Calculated properties

thermal ALD of Cu on the (111) surface of Cu from Cu(P(CH3)3)(C5H5), then N2O, doses: 10 Pa for 2 s then 100 Pa for 10 s, with 5 s purges by a mean-field microkinetic model on r²SCAN+rVV10//rev-vdW-DF2 (worse than guessing on published processes) (remark: this model missed its lab check; the precursor already loosens a ligand as it lands; the model has no sink for the precursor's carbon, so any that stays limits growth; saturation is unsure, as dense layers rebuild the surface; no growth of Cu, with solid C favoured; that may be false, as this functional puts deposition too far uphill) -> net areal density of Cu atoms added per cycle at 100 °C 0.00 atoms/nm²